Q: What does r2SCAN give for AgCu3F6 (C2/m)?
A: The shortest Cu–F bond length is 1.94 angstrom and the shortest Ag–F bond length is 2.44 angstrom.

Q: What does r2SCAN give for Mg4Ga5Al2 (P2/m)?
A: The distance between nearest aluminum atoms is 2.64 angstrom, the shortest Ga–Al bond length is 2.68 angstrom, the distance between nearest gallium atoms is 2.73 angstrom and the shortest Mg–Ga bond length is 2.89 angstrom.

Q: What does r2SCAN give for PmRhH6 (R-3m)?
A: The shortest Rh–H bond length is 1.63 angstrom and the shortest Pm–H bond length is 2.50 angstrom.

Task: estimate the r2SCAN result for Ca2Ag6Al3 (R-3c).
Answer: shortest Ag–Al bond length 2.61 angstrom and shortest Ca–Ag bond length 3.23 angstrom

Task: estimate the r2SCAN+rVV10 result for C14H10O2 (P-1).
Answer: shortest C–H bond length 1.08 angstrom, shortest C–O bond length 1.23 angstrom and distance between nearest carbon atoms 1.38 angstrom

Task: estimate the r2SCAN+U result for Ac2MoSbO8 (P-1).
Answer: shortest Mo–O bond length 1.88 angstrom, shortest Sb–O bond length 1.94 angstrom and shortest Ac–O bond length 2.42 angstrom

Q: What does r2SCAN+rVV10 give for C28H24N6NiO4S4 (P-1)?
A: The shortest H–O bond length is 0.98 angstrom, the shortest H–C bond length is 1.08 angstrom, the shortest N–C bond length is 1.16 angstrom, the shortest C–O bond length is 1.34 angstrom, the distance between nearest carbon atoms is 1.37 angstrom and the shortest C–S bond length is 1.73 angstrom.

Task: estimate the r2SCAN result for Na3Ce2HfS6 (C2/m).
Answer: shortest Hf–S bond length 2.60 angstrom, shortest Na–S bond length 2.84 angstrom and shortest Ce–S bond length 2.85 angstrom

Task: estimate the r2SCAN+rVV10 result for BaGeSb (P-6m2).
Answer: shortest Ge–Sb bond length 2.81 angstrom and shortest Ba–Ge bond length 3.69 angstrom

Q: What does r2SCAN give for LiCuHfSe3 (P21/m)?
A: The shortest Cu–Se bond length is 2.39 angstrom, the shortest Hf–Se bond length is 2.62 angstrom and the shortest Li–Se bond length is 2.81 angstrom.

Task: estimate the r2SCAN result for Y2Ir3Si4 (Cmce).
Answer: shortest Ir–Si bond length 2.43 angstrom and shortest Y–Si bond length 2.90 angstrom

Task: estimate the r2SCAN+rVV10 result for Y2I2Cl (C2/m).
Answer: shortest Y–Cl bond length 2.70 angstrom and shortest Y–I bond length 3.09 angstrom

Q: What does r2SCAN+U give for Cs2UOBr5 (I4mm)?
A: The shortest U–O bond length is 1.80 angstrom, the shortest U–Br bond length is 2.74 angstrom and the shortest Cs–Br bond length is 3.87 angstrom.

Q: What does r2SCAN give for Sc6Co2Bi (Immm)?
A: The distance between nearest cobalt atoms is 2.19 angstrom, the shortest Sc–Co bond length is 2.44 angstrom and the shortest Sc–Bi bond length is 2.95 angstrom.

Task: estimate the r2SCAN result for MgRhIrIn (F-43m).
Answer: shortest Mg–Ir bond length 2.73 angstrom, shortest Mg–Rh bond length 2.73 angstrom and shortest Rh–In bond length 2.73 angstrom

Task: estimate the r2SCAN+rVV10 result for Na2LiY3Se6 (C2/m).
Answer: shortest Y–Se bond length 2.85 angstrom, shortest Li–Se bond length 2.92 angstrom and shortest Na–Se bond length 2.95 angstrom

Task: estimate the r2SCAN+rVV10 result for C7H5IO (P21/c).
Answer: shortest C–H bond length 1.08 angstrom, shortest C–O bond length 1.22 angstrom, distance between nearest carbon atoms 1.38 angstrom and shortest C–I bond length 2.10 angstrom

Task: estimate the r2SCAN+U+rVV10 result for MnAu2F8 (P-1).
Answer: shortest Mn–F bond length 1.78 angstrom and shortest Au–F bond length 2.00 angstrom

Task: estimate the r2SCAN result for KNaRu2O8 (C2/m).
Answer: shortest Ru–O bond length 1.72 angstrom, shortest Na–O bond length 2.41 angstrom and shortest K–O bond length 2.68 angstrom

Q: What does r2SCAN give for Tm6TeO12 (R-3)?
A: The shortest Te–O bond length is 1.94 angstrom and the shortest Tm–O bond length is 2.15 angstrom.

Task: estimate the r2SCAN result for Ca2CoAl4Ge2 (I4/mmm).
Answer: shortest Co–Al bond length 2.43 angstrom, shortest Al–Ge bond length 2.72 angstrom and shortest Ca–Ge bond length 2.98 angstrom

Task: estimate the r2SCAN result for AgIn4 (I4/m).
Answer: distance between nearest indium atoms 3.15 angstrom and shortest Ag–In bond length 3.21 angstrom

Q: What does r2SCAN+rVV10 give for CsCuPS4 (I4/mcm)?
A: The shortest P–S bond length is 2.05 angstrom, the shortest Cu–S bond length is 2.30 angstrom and the shortest Cs–S bond length is 3.59 angstrom.

Task: estimate the r2SCAN result for IrPd2Al2 (Cmmm).
Answer: shortest Pd–Al bond length 2.54 angstrom and shortest Ir–Al bond length 2.59 angstrom